compound, case, functional, remark, result
p(2×2) asymmetric-dimer reconstruction of clean Si(100), "Cl atom (bonded to Ta; Cl-Ta 2.25 Å; one of 2 alike) of intact adsorbed TaCl5, adsorbed at an areal density of 0.85/nm²", r2SCAN ΔSCF on r2SCAN+rVV10 geometries, "not checked against measurements; partly dissociated, with a bond stretched by over 18%; at best metastable, as a reacted form is lower; less sure, as electrons probably drifted into a level that the hole pulls down", "Cl 2p3/2 CLS (ref. Cl bonded to Ta in TaCl5 gas, heavy-neighbour distance 2.27 Å) -1.57 eV; final-state (screening) part of the Cl 2p3/2 shift (relative to Cl bonded to Ta in gaseous TaCl5, 2.27 Å from its heavy neighbour) -2.11 eV"
"hydroxylated monoclinic HfO2(-111), with 2.3 terminal OH and 2.3 bridging OH per nm²", "Cl atom (bonded to Hf; one of 2 alike) of intact adsorbed HfCl4, coverage 0.76 per nm²", HSE06 ΔSCF on r2SCAN+rVV10 geometries, "not checked against measurements; partly dissociated, with a bond stretched by over 18%; at best metastable, as a reacted form is lower; a bond of the surface opens", Cl 2p3/2 core-electron binding energy shift (ΔCEBE) relative to Cl bound to Hf in an isolated HfCl4 molecule -2.95 eV
clean (0001) surface of ruthenium, "Cl atom (bonded to 3 Ru of the surface; one of 2 alike) of reacted InCl3 (split into ClIn (on Ru) and 2 × Cl (on Ru)), adsorbed at an areal density of 0.99/nm²", RPBE ΔSCF on r2SCAN+rVV10 geometries, not checked against measurements; other products may be lower, Cl 2p3/2 core-electron binding energy shift (ΔCEBE) relative to Cl bound to In in an isolated InCl3 molecule once the adsorbate-free substrate's work function is added -2.05 eV
non-crystalline InGaZnO4 carrying 6.9 OH per nm² of surface, "Cl atom (in a molecule with no bond to the surface; accepting 2 H bonds from O) of intact adsorbed SiMe3Cl, adsorbed at an areal density of 0.86/nm²", r2SCAN ΔSCF on r2SCAN+rVV10 geometries, "not checked against measurements; one small patch, and a learned potential made the glass; the surface is metastable, as it has a lower form; partly dissociated, with a bond stretched by over 18%; at best metastable, as a reacted form is lower", shift in chlorine 2p3/2 binding energy from that of chlorine bonded to silicon in trimethylchlorosilane (TMCS) vapor -2.92 eV; initial-state part of the Cl 2p3/2 shift (relative to Cl bonded to Si in gaseous SiMe3Cl) -1.53 eV; final-state (screening) part of the Cl 2p3/2 shift (relative to Cl bonded to Si in gaseous SiMe3Cl) -1.39 eV
"Ge(100)-(2×1), with one OH and one H on each dimer, and every OH on the same side of the row", "Cl atom (in Cl3Hf; bonded to Hf; one of 3 alike) of the adsorbed product of the step O-H* + HfCl4 → O-HfCl3* + HCl, coverage 0.78 per nm²", PBEsol ΔSCF on r2SCAN+rVV10 geometries, not checked against measurements; the product may have lower forms, Cl 2p3/2 core-electron binding energy shift (ΔCEBE) relative to Cl bound to Hf in an isolated HfCl4 molecule -3.20 eV
clean (110) surface of tungsten, "Cl atom (bonded to 3 W of the surface; one of 2 alike) of reacted MoOCl4 (split into Cl2Mo (on W), O (on W) and 2 × Cl (on W)), adsorbed at an areal density of 0.88/nm²", PBEsol ΔSCF on r2SCAN+rVV10 geometries, not checked against measurements; other products may be lower, Cl 2p3/2 core-electron binding energy shift (ΔCEBE) relative to Cl bound to Mo in an isolated MoOCl4 molecule once the adsorbate-free substrate's work function is added -1.37 eV
half-monolayer (2×1) phase of O in triply coordinated sites on Mo(110), "Cl atom (in Cl3Hf; bonded to Hf, and to 2 Mo of the surface) of the adsorbed product of the step HfCl4 → HfCl3* + Cl*, adsorbed at an areal density of 0.89/nm²", r2SCAN ΔSCF on r2SCAN+rVV10 geometries, not checked against measurements; the product may have lower forms, "Cl 2p3/2 core-electron binding energy shift (ΔCEBE) relative to Cl bound to Hf in an isolated HfCl4 molecule once the adsorbate-free substrate's work function is added -2.24 eV; initial-state Cl 2p3/2 chemical shift referenced to Hf-bonded Cl in the free HfCl4 molecule, after adding the surface's pre-adsorption work function 0.37 eV; screening term in ΔE_B(Cl 2p3/2) relative to Hf-bound Cl in HfCl4(g), with the adsorbate-free work function φ added to the Fermi-referenced E_B -2.61 eV"
clean (111) surface of rhodium, "Cl atom (bonded to Ti, and to Rh of the surface; one of 2 alike) of intact adsorbed TiCl4, adsorbed at an areal density of 1.01/nm²", PBEsol ΔSCF on r2SCAN+rVV10 geometries, not checked against measurements, Cl 2p3/2 core-electron binding energy shift (ΔCEBE) relative to Cl bound to Ti in an isolated TiCl4 molecule once the adsorbate-free substrate's work function is added -2.34 eV
hydroxylated MgO(111) surface with 13.1 bridging OH groups per nm², "Cl atom (in ClMoO2; bonded to Mo; accepting an H bond from O) of the adsorbed product of the step O-H* + MoO2Cl2 → O-MoO2Cl* + HCl, adsorbed at an areal density of 1.09/nm²", r2SCAN ΔSCF on r2SCAN+rVV10 geometries, not checked against measurements; the product may have lower forms, Cl 2p3/2 core-electron binding energy shift (ΔCEBE) relative to Cl bound to Mo in an isolated MoO2Cl2 molecule -5.16 eV; initial-state contribution to the chlorine 2p3/2 chemical shift from chlorine bonded to molybdenum in MoO2Cl2 vapour -4.24 eV; final-state effect on the Cl 2p3/2 core-electron binding energy shift from Cl bonded to Mo in gaseous MoO2Cl2 -0.92 eV
"hydroxylated hexagonal La2O3(0001), with 10.0 OH per nm²", "Cl atom (in Cl3Hf; bonded to Hf) of the adsorbed product of the step O-H* + HfCl4 → O-HfCl3* + HCl, coverage 0.83 per nm²", PBEsol ΔSCF on r2SCAN+rVV10 geometries, "not checked against measurements; one of several forms of this termination; the surface is metastable, as it has a lower form; the product may have lower forms; a little less sure, as it converged slowly", Cl 2p3/2 core-electron binding energy shift (ΔCEBE) relative to Cl bound to Hf in an isolated HfCl4 molecule -4.16 eV
amorphous SiO2 surface with F at an areal density of 4.1 atoms/nm², "Cl atom (in Cl3MoO; bonded to Mo; one of 3 alike) of reacted MoOCl4 (split into Cl3MoO (on O) and Cl (on Si)), adsorbed at an areal density of 0.69/nm²", HSE06 ΔSCF on r2SCAN+rVV10 geometries, "not checked against measurements; one small patch, and a learned potential made the glass; the surface is metastable, as it has a lower form; other products may be lower", Cl 2p3/2 core-electron binding energy shift (ΔCEBE) relative to Cl bound to Mo in an isolated MoOCl4 molecule -0.53 eV
clean AlN(10-10), "Cl atom (in AlCl2; bonded to Al, and to Al of the surface) of reacted AlCl3 (split into AlCl2 (on Al and N) and Cl (on Al)), adsorbed at an areal density of 1.08/nm²", HSE06 ΔSCF on r2SCAN+rVV10 geometries, not checked against measurements; other products may be lower, Cl 2p3/2 core-electron binding energy shift (ΔCEBE) relative to Cl bound to Al in an isolated AlCl3 molecule -1.34 eV